Calculations on an atomically thin sheet of PtSSe (P21/m) (number of layers: 1) with PBE+D3(BJ) yield an E_vac − E_CBM of 4.4 eV.
With PBE, we obtain for a slab cut parallel to the (100) plane of ordered Ga0.5Al0.5N (approximately 10 Å in thickness, {11-20}-oriented in the parent hexagonal frame, antimony in place of the outermost aluminum) a computed direct gap Eg,dir of 2.286 eV.
With PBEsol, we obtain for the (11-20) surface of CuPt-ordered InGaP2 (R3m) (8.0 Å film) an E_vac − E_CBM of 4.1 eV.
With PBEsol, we obtain for the point defect Vac_Cl^{0} (6-fold site) in Li6ZnCl8 (Fm-3m) (30-atom supercell) an average outward relaxation of the first-neighbor shell around the defect of -0.016 Å and a max. displacement of host atoms of 0.020 Å.